| formula | symmetry | case | functional | remark | result |
|---|---|---|---|---|---|
| the gas-phase reaction InMe2Cl → InMeCl + Me | - | - | ωB97M(2)//PBE0-D3(BJ) | not checked against measurements | bond dissociation enthalpy at 298 K 266.8 kJ mol⁻¹ |
| gaseous PH2(SMe) | - | name: (methanethiolato)phosphine | ωB97X-D3(BJ) | - | distance from the phosphorus centre to a ligand hydrogen atom 1.418 Å; distance between the phosphorus and sulfur atoms 2.088 Å; H–P–H interatomic angle 94 deg; angle between the P–H and P–S bonds 99 deg |
| inward diffusion of C at the Si-terminated IrSi(011) surface | - | axes b < a < c, 1.3 C atoms/nm², from its most stable site on the surface to that up to 2.15 Å deep | BEEF-vdW + harmonic transition-state theory on rescaled rev-vdW-DF2 geometries and vibrations | not checked against measurements | log₁₀ rate constant (s⁻¹) at 200 °C -3.8; log₁₀ rate constant (s⁻¹) at 300 °C -0.8; log₁₀ rate constant (s⁻¹) at 400 °C 1.2 |
| Cr diffusion along the Σ5 (310)[001] symmetric tilt grain boundary in fcc Au | - | - | RPBE | the same calculation in r2SCAN missed its lab check | sum of migration energy along [13̄0] and any defect formation energy 0.74 eV |
| the aqueous equilibrium C3H4O4 ⇌ C3H3O4⁻ + H⁺ | - | ligand, in any protonation state: malonate | ωB97M-V/C-PCM//B3LYP-D4 with no outer waters and a literature proton hydration energy | the same calculation in ωB97M-V/SMD missed its lab check | acid dissociation constant (pKa) at 25 °C 0.3 |
| gaseous Ir(SiH3)Cl2 | - | - | ωB97X-D3(BJ) | - | dipole moment 0.50 D |
| tetragonal AlNaSi | #129 | r2SCAN-relaxed structure | DFT (r2SCAN) | - | ρ₀λ product along a (constant mean free path approximation) 56.9 ×10⁻¹⁶ Ω m²; ρ₀λ product along c (constant mean free path approximation) 919 ×10⁻¹⁶ Ω m²; resistivity-mean free path product ρλ in the constant-λ approximation (from the orientationally averaged conductivity) 82.8 ×10⁻¹⁶ Ω m² |
| cubic trimolybdenum silicide (210) surface | #223 | outer planes as cut: Mo/Si/Mo/Mo4Si at depths of 0.0/0.5/1.1/1.6 Å | optB88-vdW//rev-vdW-DF2 | not checked against measurements | work function Φ 4.31 eV |
| amorphous mixed oxide of indium, gallium and zinc in the atomic proportions 4:1:1 | - | In atom (bonded to 5 O at 2.07 to 2.17 Å), no defects, quench #1 | LAK on r²SCAN geometries | such values missed their lab check, which had only other elements; a learned potential made the glass | C_Q (e²qQ/h) of ¹¹⁵In 83 MHz |
| V7Al45 | C2/m | - | rev-vdW-DF2 | not checked against measurements | temperature-dependent free energy of formation evaluated at 200 °C in the harmonic approximation -0.137 eV/atom; temperature-dependent free energy of formation evaluated at 300 °C in the harmonic approximation -0.133 eV/atom; temperature-dependent free energy of formation evaluated at 400 °C in the harmonic approximation -0.129 eV/atom |
| bare Cu(111) surface | - | ordered monolayer of the phosphonic acid C10H6F17O3P (R-PO(OH)2 → RPO3H* + ½ H2, R = 1H,1H,2H,2H-perfluorodecyl), 2.6 molecules/nm², 1 per cell | rev-vdW-DF2 | this kind of calculation missed its lab check; such changes were mostly too negative | Φ_coated − Φ_uncoated -0.88 eV |
| uncovered (111) face of CoSi₂ with a terminal silicon–cobalt–silicon trilayer | - | F atom (in F5W; bonded to W; one of 3 alike) of reacted WF6 (split into F5W (on Co and Si) and F (on Si)), at a coverage of 0.91/nm² | RPBE ΔSCF on r²SCAN+rVV10 geometries | its lab check passed, but had no case like this; other products may be lower | Fermi-referenced F 1s XPS binding energy calibrated to a single measured peak 684.91 eV |
| slab model of the monoclinic ZrO₂ (111) surface (P21/c, free-standing, 5 cation layers) | - | each face losing 1 O per 49 Å² and gaining 2 F for every O lost | one-shot HSE06 on r²SCAN+rVV10 orbitals and geometries | not checked against measurements; the k-mesh can miss a band edge | ionisation potential averaged over the two faces 8.58 eV; electron affinity E_vac − EC (avg. of both sides) 3.19 eV; calculated bandgap energy (counting any surface states) 5.39 eV |
| beta-Si3N4 | P63/m | B on Si's site next to Hf on Si's site, charge -1, C1 but nearly Cs symmetry | DFT (r2SCAN) | - | length of the shortest B–N bond at the defect center 1.515 Å; total spin magnetic moment 0 μ_B |
| gaseous TiCp(OH)2 | - | name: (cyclopentadienyl)dihydroxotitanium | r²SCAN-D4//ωB97X-D3(BJ) | not checked against measurements | first vertical ionization energy 6.68 eV; adiabatic ionization energy (AIE) 6.58 eV |
| one W atom adsorbed on 2% biaxially tensile-strained free-standing pristine monolayer h-BN | - | at the top of the penetration barrier | r²SCAN+rVV10 | the top is a crossing of two electronic states | sheet deformation energy 10.90 eV |